Formula, Symmetry, Case, Functional, Remark, Result
LaLuNb2O8, #8, under biaxial strain of -2% in the (001) plane, PET-MAD-S 1.6 (machine-learned potential), -, E(ε) − E(0) 7.261 meV per atom; mean in-plane stress (negative in compression) -4.411 GPa
In2MgSe6Zn2, #1, "+2% biaxial strain in (100), no Poisson relaxation", MACE-MPA-0 (machine-learned potential), -, E(ε) − E(0) 5.311 meV per atom; mean in-plane stress (negative in compression) 1.466 GPa
AsB4PSb2, #121, under biaxial strain of -1.5% in the (001) plane, SevenNet-l3i5 (machine-learned potential), -, E(ε) − E(0) 4.569 meV per atom; mean in-plane stress (negative in compression) -3.251 GPa
SSeSn, #109, +0.5% uniaxial deformation along [110], DFT (PBEsol), -, E(ε) − E(0) 0.084 meV per atom; tension-positive uniaxial stress 0.219 GPa
monoclinic gallia, -, "uniaxial ε_[010] = +2%, ε⊥ = 0", WC, -, E(ε) − E(0) 4.138 meV per atom; tension-positive uniaxial stress 5.964 GPa
GeLa2Rh3, #166, under biaxial strain of -4.5% in the (0001) plane, PET-OMat-S (machine-learned potential), -, E(ε) − E(0) 44.12 meV per atom; mean in-plane stress (negative in compression) -9.038 GPa
D019 Fe3Ga, -, "+1.6% biaxial strain in (10-10), no Poisson relaxation", hybrid DFT (HSE06), doubtful, E(ε) − E(0) 5.702 meV per atom; mean in-plane stress (negative in compression) 4.139 GPa
AlGaSSe, #156, under biaxial strain of -1% in the (0001) plane, PET-OMAD-S+D3(BJ) (machine-learned potential), -, E(ε) − E(0) 1.706 meV per atom; mean in-plane stress (negative in compression) -1.298 GPa
CsKLi2Se4Zr, #3, -2% uniaxial deformation along [100], DFT (r2SCAN), -, E(ε) − E(0) 1.191 meV per atom; tension-positive uniaxial stress -0.619 GPa
CaGeO3 perovskite, Pnma, -0.75% biaxial strain in the (100) plane, r2SCAN+D3(BJ), -, E(ε) − E(0) 1.499 meV per atom; mean in-plane stress (negative in compression) -3.158 GPa
HgSe2Te2Zn3, #160, "uniaxial ε_[1-100] = +2%, ε⊥ = 0", r2SCAN+D3(BJ), -, E(ε) − E(0) 2.781 meV per atom; tension-positive uniaxial stress 1.643 GPa
Sc2GaN3, I4/mmm, +1% biaxial strain in the (001) plane, PET-OMAD-S (machine-learned potential), -, E(ε) − E(0) 2.265 meV per atom; mean in-plane stress (negative in compression) 3.289 GPa
AsGa2N, #115, sheared by +3% between the [110] and [001] axes, DFT (r2SCAN), -, E(ε) − E(0) 3.461 meV per atom; τ_shear 2.265 GPa
Cu2Lu2S3Se3Sr2, #8, "uniaxial ε_[010] = +3%, ε⊥ = 0", PET-MAD-S 1.6 (machine-learned potential), -, E(ε) − E(0) 7.861 meV per atom; tension-positive uniaxial stress 3.667 GPa
Br6Cu2Te, #148, "uniaxial ε_[1-100] = +2.4%, ε⊥ = 0", optPBE-vdW, -, E(ε) − E(0) 1.544 meV per atom; tension-positive uniaxial stress 0.723 GPa
sodium metagallate, #166, under biaxial strain of +1% in the (0001) plane, r2SCAN+rVV10, -, E(ε) − E(0) 2.388 meV per atom; mean in-plane stress (negative in compression) 3.726 GPa